Crystal; Space group; Case; Theory; Drude plasma energy ħω_p along the c axis [eV]; Orientation-averaged ρλ product [10⁻¹⁶ Ω m²]; ρλ figure of merit for basal-plane transport [10⁻¹⁶ Ω m²]; Product of resistivity and electron mean free path along the c direction [10⁻¹⁶ Ω m²]
NiMnFe₂; P3m1, No. 156; -; DFT-PBE; 4.049; 6.049; 5.240; 8.749
Ni3Pt; P-6m2; on the lattice of Ni3Fe; DFT-PBE; 5.781; 4.807; 4.713; 5.006
Cu₂PtRh; P4/mmm, No. 123; -; DFT-PBEsol; 5.939; 6.544; 6.682; 6.285
Ni₂Pt; I4/mmm, No. 139; -; DFT-PBEsol; 6.447; 4.776; 4.528; 5.363